Computed values

When InHgTlCl6 in P312 is calculated with DFT-HSE06 (remark: without LO-TO splitting), the maximum zone-center phonon frequency (no LO-TO splitting) is 265 cm-1.
We ran DFT-PBEsol on Fe2Pb2MgS5 in R3m (remark: without LO-TO splitting) and found that its maximum zone-center phonon frequency (no LO-TO splitting) is 295 cm-1.
When In6As5Sb in P-4m2 is calculated with PET-OMat-S (machine-learned potential) (remark: without LO-TO splitting), the maximum zone-center phonon frequency (no LO-TO splitting) is 208 cm-1.
When RuMoVTa in P4mm (+1% biaxial strain in the (100) plane) is calculated with PET-MAD-S 1.6 (machine-learned potential) (remark: without LO-TO splitting), the maximum zone-center phonon frequency (no LO-TO splitting) is 273 cm-1.
When SnCuAg2S4 in I-4 is calculated with SevenNet-l3i5 (machine-learned potential) (remark: without LO-TO splitting), the maximum zone-center phonon frequency (no LO-TO splitting) is 304 cm-1.
When Ga2Rh3Mo in P4/mmm is calculated with DFT-HSE06 (remark: without LO-TO splitting), the maximum zone-center phonon frequency (no LO-TO splitting) is 256 cm-1.
We ran DFT-r2SCAN on CrAl2 in P6/mmm (remark: without LO-TO splitting) and found that its maximum zone-center phonon frequency (no LO-TO splitting) is 458 cm-1.
When CuNbO3 in C2/m (+1.5% biaxial strain in the (100) plane) is calculated with DFT-PBEsol (remark: without LO-TO splitting), the maximum zone-center phonon frequency (no LO-TO splitting) is 880 cm-1.
When Al7InAs5Sb3 in R3m is calculated with DFT-PBEsol (remark: without LO-TO splitting), the maximum zone-center phonon frequency (no LO-TO splitting) is 370 cm-1.
When BeCd2ZnTe4 in R3m (+3% biaxial strain in the (0001) plane) is calculated with DFT-r2SCAN (remark: without LO-TO splitting), the maximum zone-center phonon frequency (no LO-TO splitting) is 462 cm-1.
When MgCaPH in P4/nmm is calculated with DFT-r2SCAN (remark: without LO-TO splitting), the maximum zone-center phonon frequency (no LO-TO splitting) is 932 cm-1.
When magnesium selenide in R3m is calculated with DFT-PBEsol (remark: without LO-TO splitting), the maximum zone-center phonon frequency (no LO-TO splitting) is 320 cm-1.